Zr5CoSn3 in P63/mcm; r²SCAN; product of resistivity and electron mean free path along the least favourable axis 37.2 ×10⁻¹⁶ Ω m²; charge-current spin polarization Pj -3 %
SnCdLi2 in F-43m; r²SCAN; formation energy -0.36 eV/atom
Th2NaP3 in Immm; r2SCAN+rVV10; density of states effective mass for electrons 0.41 m₀; effective density of states for electrons at room temperature 6.5e+18 cm⁻³; energy difference between the first and second conduction bands 1.29 eV; hole eff. mass 0.58 m₀; hole DOS effective mass 1.7 m₀; effective DOS Nv (T = 300 K) 5.7e+19 cm⁻³
Sc2Rh4Ir2C in I4/mmm; r²SCAN; interband imaginary permittivity ε″ at 3 eV 18; interband imaginary permittivity ε″ at 5 eV 9.6
Ir12Rh3Ni in P4/mmm; r²SCAN; magnetic moment at the Ni site 0.88 μB
(HCl)(HI) in Cm; r2SCAN+rVV10; average H Bader charge 0.16 e; average I Bader charge 0.05 e; average Cl Bader charge -0.37 e
ScMnN2 in C2/m; r²SCAN; net spin moment 0.00 Bohr magnetons per atom
C16H40Br6Mg4O5 in I-4; r2SCAN+rVV10; density of states effective mass for electrons 0.89 m₀; effective density of states for electrons at room temperature 2.1e+19 cm⁻³; energy difference between the first and second conduction bands 0.58 eV; hole eff. mass 2.1 m₀; hole DOS effective mass 9.7 m₀; effective DOS Nv (T = 300 K) 7.6e+20 cm⁻³
Y2GeBr2 in P-3m1; r2SCAN+rVV10 shifted to the HSE06 gap; theoretical blueshift of the absorption onset from the bandgap 0.48 eV; direct absorption onset at α = 10 μm⁻¹ 1.04 eV; direct contribution to the absorption coefficient at 589 nm 33 per μm; ideal solar cell efficiency for a 0.5 μm thick absorber with direct absorption only 10.3 %
Ir2Ni8Mo in P-1; r²SCAN; average atomic basin volume of molybdenum from Bader analysis 12.4 Å3; average atomic basin volume of nickel from Bader analysis 10.6 Å3; average atomic basin volume of iridium from Bader analysis 15.9 Å3
Hf2NbMn in P4/mmm; r²SCAN; V/N 19.1 Å³ per atom
Pt3Cu7 in C2/m; r²SCAN; C46 5.7 GPa
IBrCl2 in P-1; r2SCAN+rVV10 shifted to the HSE06 gap; refractive index n (λ → ∞) 2.29; high-frequency dielectric constant 5.26; refractive index at 589 nm 2.48; long-wavelength Δn 0.923; optical anisotropy Δn (589 nm) 1.155; direct absorption onset at α = 1 μm⁻¹ 2.84 eV
InZr2Sc8 in C2/m; r²SCAN; unsigned quadrupole coupling constant (QCC) of In 52.4 MHz; highest In NQR frequency 8.07 MHz
NaC10NF14 in P-1; r2SCAN+rVV10 shifted to the HSE06 gap; 589 nm refractive index along an indicatrix axis inclined at 42° to b 1.44; refractive index at 589 nm for light polarized at 20° to a 1.62; n (λ = 589 nm, E at 24° to c) 1.69
Fe3Ge2 in R-3m; r²SCAN; C11 250 GPa; C12 75.4 GPa; C13 55.9 GPa; C33 238 GPa; C44 45.3 GPa; C14 -18.0 GPa